formula; space group; theory; long-wavelength refractive index (mean over directions)
AlYN2; C2/m; PBEsol; 2.460